Calculated properties

## ZnSO4 (anhydrous zinc sulfate) (Cmcm, orthorhombic)
HSE06 with spin-orbit coupling where it matters, over all directions results
electron effective mass: 0.45 m0

## TlGa2(BO3)3 (C2/c, monoclinic)
r2SCAN+rVV10 results
electron effective mass: 0.60 m0

## Mg10Ni5Sc4O21 (C2/m, monoclinic)
r2SCAN, without spin-orbit coupling, over all directions results
remark: or more
electron effective mass: 50.00 m0

## IrAsS (Pca21, orthorhombic)
r2SCAN, without spin-orbit coupling, over all directions results
electron effective mass: 0.68 m0

## HoOCl (holmium oxychloride) (P4/nmm, tetragonal)
HSE06 with spin-orbit coupling where it matters, over all directions results
remark: without spin-orbit coupling
electron effective mass: 0.48 m0

## Li2TiSnO2(AsO4)2 (P21/m, monoclinic)
r2SCAN+rVV10, without spin-orbit coupling, over all directions results
electron effective mass: 9.29 m0

## GaAlN2 (Pmc21, orthorhombic)
HSE06 with spin-orbit coupling where it matters, over all directions results
electron effective mass: 0.27 m0

## Al4Ge3O12 (P2/m, monoclinic)
HSE06 with spin-orbit coupling where it matters, over all directions results
electron effective mass: 0.43 m0

## InAlO3 (Pnma, orthorhombic)
HSE06 with spin-orbit coupling where it matters, over all directions results
electron effective mass: 0.35 m0

## Sc2Ga4O9 (C2/m, monoclinic)
HSE06 with spin-orbit coupling where it matters results
electron effective mass: 0.49 m0

## BeSiN2 (beryllium silicon nitride) (Pca21, orthorhombic)
r2SCAN, without spin-orbit coupling, over all directions results
electron effective mass: 0.57 m0

## Cd(OH)Cl (cadmium chloride hydroxide) (P63mc, hexagonal)
r2SCAN+rVV10 results
electron effective mass: 0.33 m0

## CdZn3O4 (P3m1, trigonal)
HSE06 with spin-orbit coupling where it matters, over all directions results
electron effective mass: 0.24 m0

## SrPr2Sc2O7 (Cmc21, orthorhombic)
r2SCAN+rVV10 results
electron effective mass: 0.92 m0

## Bi4Ti3O12 (bismuth titanate) (I4/mmm, tetragonal)
HSE06 with spin-orbit coupling where it matters, over all directions results
electron effective mass: 0.55 m0

## SbO(AsO4) (P212121, orthorhombic)
r2SCAN, without spin-orbit coupling, over all directions results
electron effective mass: 0.43 m0

## LiGaAlO2N (Cmc21, orthorhombic)
r2SCAN results
electron effective mass: 0.37 m0

## BaSrCdMoO6 (P21, monoclinic)
r2SCAN+rVV10 results
electron effective mass: 3.04 m0

## CaMgS2 (R-3m)
r2SCAN+rVV10, without spin-orbit coupling, over all directions results
electron effective mass: 0.46 m0

## MgCdBe2S4 (Pc, monoclinic), carriers: electrons
HSE06 with spin-orbit coupling where it matters, over all directions results
electron effective mass: 0.34 m0

## ScSbO4 (P21/c, monoclinic)
r2SCAN+rVV10 results
electron effective mass: 0.50 m0

## Cu2MgAl3PS5 (P-4, tetragonal), carriers: both
HSE06 with spin-orbit coupling where it matters, over all directions results
electron effective mass: 0.49 m0

## Nd2Bi2Ti3O12 (Aea2)
HSE06 with spin-orbit coupling where it matters, over all directions results
remark: without spin-orbit coupling
electron effective mass: 0.82 m0

## BiTiSbO6 (P312, trigonal)
r2SCAN+rVV10 results
electron effective mass: 1.01 m0